Task: estimate the r2SCAN+rVV10 result for BaAg₂Hg₂S₄ (P4/nbm).
Answer: volume 27.6 Å³/atom